Compound; Symmetry; System; Functional; Result
CClF3; Cmc21; at 6 GPa; r2SCAN+rVV10; average volume per atom 12 Å^3/atom
InCu₂BiCo₂; P3m1; -; PBEsol; average volume per atom 15 Å^3/atom
Sn₂Ge₅Se₇; R3̄m; (0001) in-plane biaxial strain of +3%; r2SCAN; εzz (z normal to the (0001) plane) -2.509 %
Hg₇S₂Se₂Te₃; R3m; -; r2SCAN; "cell parameter a 4.448 Å; c 76.29 Å; D_calc 7.658 g/cm3; ⟨dNN⟩ 2.675 Å"